KInCl<sub>3</sub> in P-3
functional: r2SCAN+rVV10
average volume of potassium atoms by Bader partitioning: 21.4 Å³
average volume of indium atoms by Bader partitioning: 19.7 Å³
average volume of chlorine atoms by Bader partitioning: 33.7 Å³

Gd<sub>6</sub>PuO<sub>12</sub> in R-3
functional: r2SCAN+U
average volume of gadolinium atoms by Bader partitioning: 14.7 Å³
average volume of plutonium atoms by Bader partitioning: 14.2 Å³
average volume of oxygen atoms by Bader partitioning: 14.6 Å³

CaHgBr<sub>2</sub> in R-3m
functional: r2SCAN+rVV10
average volume of calcium atoms by Bader partitioning: 13.5 Å³
average volume of mercury atoms by Bader partitioning: 45.6 Å³
average volume of bromine atoms by Bader partitioning: 39.0 Å³

Rh<sub>4</sub>AuGa<sub>3</sub> in P4/mmm
functional: DFT (r2SCAN)
average volume of rhodium atoms by Bader partitioning: 15.8 Å³
average volume of gold atoms by Bader partitioning: 16.9 Å³
average volume of gallium atoms by Bader partitioning: 11.0 Å³

ScMoNi<sub>6</sub> in Pmm2
functional: DFT (r2SCAN)
average volume of scandium atoms by Bader partitioning: 9.3 Å³
average volume of molybdenum atoms by Bader partitioning: 13.4 Å³
average volume of nickel atoms by Bader partitioning: 12.2 Å³

C14H23NO2 in P-1
functional: r2SCAN+rVV10
average volume of carbon atoms by Bader partitioning: 7.4 Å³
average volume of hydrogen atoms by Bader partitioning: 6.0 Å³
average volume of oxygen atoms by Bader partitioning: 16.9 Å³
average volume of nitrogen atoms by Bader partitioning: 11.1 Å³

Cs<sub>3</sub>LiCe<sub>2</sub>Te<sub>6</sub> in C2/m
functional: r2SCAN+rVV10
average volume of cesium atoms by Bader partitioning: 40.5 Å³
average volume of lithium atoms by Bader partitioning: 4.8 Å³
average volume of cerium atoms by Bader partitioning: 21.5 Å³
average volume of tellurium atoms by Bader partitioning: 51.1 Å³

antifluorite Li<sub>2</sub>Se
functional: DFT (r2SCAN)
average volume of lithium atoms by Bader partitioning: 3.8 Å³
average volume of selenium atoms by Bader partitioning: 46.1 Å³

Sc<sub>2</sub>AlCrS<sub>6</sub> in R3
functional: DFT (r2SCAN)
average volume of scandium atoms by Bader partitioning: 10.1 Å³
average volume of aluminum atoms by Bader partitioning: 4.9 Å³
average volume of chromium atoms by Bader partitioning: 10.0 Å³
average volume of sulfur atoms by Bader partitioning: 26.1 Å³

Sc<sub>2</sub>IrGa<sub>6</sub> in Cmmm
functional: DFT (r2SCAN)
average volume of scandium atoms by Bader partitioning: 11.8 Å³
average volume of iridium atoms by Bader partitioning: 22.2 Å³
average volume of gallium atoms by Bader partitioning: 17.9 Å³

HfCoGe in Pnma
functional: DFT (r2SCAN)
average volume of hafnium atoms by Bader partitioning: 13.7 Å³
average volume of cobalt atoms by Bader partitioning: 13.7 Å³
average volume of germanium atoms by Bader partitioning: 17.9 Å³

CsRb<sub>2</sub>InSb<sub>2</sub> in Ibam
functional: r2SCAN+rVV10
average volume of cesium atoms by Bader partitioning: 42.5 Å³
average volume of rubidium atoms by Bader partitioning: 34.0 Å³
average volume of indium atoms by Bader partitioning: 25.8 Å³
average volume of antimony atoms by Bader partitioning: 59.4 Å³